At the r²SCAN+D3(BJ) level, beta-Hg₂MoO₄ (space group P2₁/c) (remark: doubtful) shows an electron effective mass of 1.04 m_0.

At the LAK level, NbVO₅ (space group Cm) (biaxially strained by +3% in the (001) plane, cell otherwise fixed) shows an electron effective mass of 3.20 m_0.

At the rev-vdW-DF2 level, ScGe2SbTe5 (space group P3m1) (+1% uniaxial strain along [11-20]) (remark: doubtful: the k-points may have missed a band edge, or a crossing of bands) shows an electron effective mass of 0.61 m_0.

At the revPBE+D3(BJ) level, CdZn₃S₄ (space group P3m1) (+4.5% [0001]/[112̄0] shear strain) shows an electron effective mass of 0.17 m_0.

According to GGA-PBEsol, CdZnTe2 (space group P3m1) has an electron effective mass of 0.07 m_0.

At the AM05 level, Mg3ZnSi2O8 (space group R-3m) shows an electron effective mass of 0.34 m_0.

According to GGA-PBE, Lu2YN3 (space group Immm) (remark: doubtful: the gap is so narrow that the bands may be inverted) has an electron effective mass of 0.16 m_0.

At the GGA-PBEsol level, GeSiN2O (space group Cm) (-1.5% biaxial strain in the (001) plane) shows an electron effective mass of 0.45 m_0.